| compound | functional | remark | segregation energy from the same defect in bulk TaN (negative if bound) [eV] |
|---|---|---|---|
| diffusion of the pair of substitutional F and a vacancy on N sites along the (10-12) twin boundary in WC-type TaN | PBEsol | not checked against measurements | -4.94 |